Calculated properties

When BaHf2As2 (I4/mmm) is calculated with r2SCAN, the crystallographic density D_x is 8.227 g/cm3, the avg. NN distance r_NN is 2.884 Å, the cell length a is 4.315 Å, the c-axis length is 13.96 Å and the average Hf-site bond length (4 nearest neighbors) is 2.713 Å.
We ran PBEsol on B3As2Bi (P3m1, No. 156) and found that its crystallographic density D_x is 6.884 g/cm3, its avg. NN distance r_NN is 2.100 Å, its cell length a is 3.538 Å, its c-axis length is 8.705 Å and its average Bi-site bond length (4 nearest neighbors) is 2.274 Å.
When Fr2RbBiH2F4 (I4/mmm, No. 139) is calculated with HSE06, the crystallographic density D_x is 5.549 g/cm3, the avg. NN distance r_NN is 2.541 Å, the cell length a is 7.038 Å, the c-axis length is 9.889 Å, the ⟨d_NN⟩ for F is 2.273 Å and the ⟨d_NN⟩ for H is 2.194 Å.
When Cs2CuAuCl6 (I4/mmm, No. 139) is calculated with HSE06, the crystallographic density D_x is 4.008 g/cm3, the avg. NN distance r_NN is 2.552 Å, the cell length a is 7.441 Å and the c-axis length is 11.06 Å.
We ran r2SCAN on Al5P3Sb2 (Imm2, No. 44) and found that its crystallographic density D_x is 3.298 g/cm3, its avg. NN distance r_NN is 2.426 Å, its cell length a is 4.062 Å, its cell parameter along the b axis is 20.44 Å, its c-axis length is 5.715 Å and its average Al-site bond length (4 nearest neighbors) is 2.495 Å.
We ran PBEsol on HgMoN2 (P6_3mc, No. 186) and found that its crystallographic density D_x is 11.01 g/cm3, its avg. NN distance r_NN is 2.098 Å, its cell length a is 2.950 Å, its c-axis length is 12.99 Å and its average Hg-site bond length (4 nearest neighbors) is 2.489 Å.
We ran r2SCAN on Pb3SiO8 (R-3, No. 148) and found that its crystallographic density D_x is 9.548 g/cm3, its avg. NN distance r_NN is 1.937 Å, its cell length a is 7.155 Å, its c-axis length is 9.152 Å and its average Pb-site bond length (6 nearest neighbors) is 2.199 Å.
We ran r2SCAN on MnLi5 (Cmmm, No. 65) (remark: not the ground state) and found that its crystallographic density D_x is 1.300 g/cm3, its avg. NN distance r_NN is 2.946 Å, its cell length a is 4.061 Å, its cell parameter along the b axis is 13.18 Å, its c-axis length is 4.279 Å and its average Li-site bond length (12 nearest neighbors) is 3.008 Å.
We ran r2SCAN on In3AlPSb3 (P3m1, No. 156) and found that its crystallographic density D_x is 5.097 g/cm3, its avg. NN distance r_NN is 2.694 Å, its cell length a is 4.432 Å, its c-axis length is 14.70 Å and its average Sb-site bond length (4 nearest neighbors) is 2.774 Å.
We ran r2SCAN on InAl2SbAs2 (P3m1, No. 156) and found that its crystallographic density D_x is 4.533 g/cm3, its avg. NN distance r_NN is 2.539 Å, its cell length a is 4.234 Å, its c-axis length is 10.39 Å and its average Sb-site bond length (4 nearest neighbors) is 2.638 Å.
When NaIF (I4/mmm, No. 139) is calculated with HSE06, the crystallographic density D_x is 3.812 g/cm3, the avg. NN distance r_NN is 2.334 Å, the cell length a is 3.836 Å, the c-axis length is 20.00 Å and the average Na-site bond length (5 nearest neighbors) is 2.610 Å.
We ran r2SCAN on Zn2As (P4/nmm, No. 129) and found that its crystallographic density D_x is 6.534 g/cm3, its avg. NN distance r_NN is 2.635 Å, its cell length a is 3.997 Å, its c-axis length is 6.544 Å and its average distance from the Zn site to its first coordination shell is 2.837 Å.
We ran r2SCAN on Mg2GeSiP4 (I-4) and found that its crystallographic density D_x is 2.644 g/cm3, its avg. NN distance r_NN is 2.335 Å, its cell length a is 5.744 Å, its c-axis length is 10.40 Å and its average distance from Mg to its 4 nearest neighbors is 2.542 Å.
When TiNi2 (Fd-3m, No. 227) is calculated with r2SCAN, the crystallographic density D_x is 7.479 g/cm3, the avg. NN distance r_NN is 2.485 Å, the cell length a is 6.646 Å and the average Ti-site bond length (16 nearest neighbors) is 2.786 Å.
When Lu2S3 (Fddd, No. 70) is calculated with PBEsol, the crystallographic density D_x is 6.380 g/cm3, the avg. NN distance r_NN is 2.641 Å, the cell length a is 7.649 Å, the cell parameter along the b axis is 10.69 Å, the c-axis length is 22.72 Å and the average Lu-site bond length (6 nearest neighbors) is 2.655 Å. As measured, Lu2S3 (corundum, R-3c) has a density of 6.26 g/cm³.
When Sc3Co2PdAg3Zn3 (Imm2) is calculated with r2SCAN, the crystallographic density D_x is 7.596 g/cm3, the avg. NN distance r_NN is 2.716 Å, the cell length a is 4.478 Å, the cell parameter along the b axis is 13.43 Å, the c-axis length is 6.388 Å and the average distance from Pd to its 8 nearest neighbors is 2.786 Å.
When HfSi3C4 (P-4m2, No. 115) is calculated with HSE06, the crystallographic density D_x is 5.575 g/cm3, the avg. NN distance r_NN is 1.932 Å, the cell length a is 3.181 Å, the c-axis length is 9.149 Å and the average Hf-site bond length (4 nearest neighbors) is 2.117 Å.
When ScRuCoIn (F-43m, No. 216) is calculated with r2SCAN, the crystallographic density D_x is 8.496 g/cm3, the avg. NN distance r_NN is 2.728 Å, the cell length a is 6.300 Å and the average Ru-site bond length (8 nearest neighbors) is 2.728 Å.
We ran PBEsol on Cd3Se2Te (C2, No. 5) and found that its crystallographic density D_x is 6.438 g/cm3, its avg. NN distance r_NN is 2.693 Å, its cell length a is 7.605 Å, its cell parameter along the b axis is 4.256 Å, its c-axis length is 9.926 Å and its conventional unit cell angle β is 90.02 deg.
When Nb (Fd-3m) is calculated with r2SCAN, the crystallographic density D_x is 8.252 g/cm3, the avg. NN distance r_NN is 2.862 Å, the cell length a is 7.656 Å and the shortest Nb nearest-neighbor distance is 2.707 Å. When Nb (Im-3m) is measured, the density is 8.5 g/cm³ (298 K).
When In2Ga3As4Bi (I-4m2) is calculated with r2SCAN, the crystallographic density D_x is 5.902 g/cm3, the avg. NN distance r_NN is 2.559 Å, the cell length a is 4.203 Å, the c-axis length is 30.18 Å and the average Bi-site bond length (4 nearest neighbors) is 2.829 Å.
When AuAsO4 (C2/c) is calculated with r2SCAN, the crystallographic density D_x is 6.058 g/cm3, the avg. NN distance r_NN is 1.749 Å, the cell length a is 8.031 Å, the cell parameter along the b axis is 5.878 Å, the c-axis length is 7.849 Å and the conventional unit cell angle β is 96.33 deg.
We ran r2SCAN on BaSrMg2SeS3 (Pmm2, No. 25) and found that its crystallographic density D_x is 3.691 g/cm3, its avg. NN distance r_NN is 2.662 Å, its cell length a is 4.172 Å, its cell parameter along the b axis is 5.066 Å, its c-axis length is 9.551 Å and its average distance from Ba to its 7 nearest neighbors is 3.267 Å.
When Hf3TiRh4As4 (P-43m, No. 215) is calculated with HSE06, the crystallographic density D_x is 10.04 g/cm3, the avg. NN distance r_NN is 2.572 Å, the cell length a is 5.983 Å, the average distance from Ti to its 4 nearest neighbors is 2.533 Å and the average distance from Hf to its 4 nearest neighbors is 2.610 Å.